DFT results

HSE06 gives PdPt₂PTe in P2₁/m a D(E) averaged from about 0.2 eV below to about 0.2 eV above EF of 0.300 states/eV per atom.